As2S2Te (I4/mmm); r2SCAN-L; calculated band gap: 0.0 eV
bismuth antimonate (Cmc21); WC; mean electron mass: 1.23 electron masses
Cd5Pb3S7Te (Cm); r2SCAN meta-GGA; hole mass (harmonic mean over directions): 1.396 m_e; median energy of the optical transitions: 4.884 eV
Mg2HgZnS4 (I-42m); GGA-PBEsol; elastic constant C13: 54.73 GPa; elastic constant C33: 76.03 GPa; elastic constant C44: 28.85 GPa; Poisson's ratio (Hill average): 0.354; longitudinal speed of sound in a polycrystal: 4.686 km/s; transverse speed of sound in a polycrystal: 2.230 km/s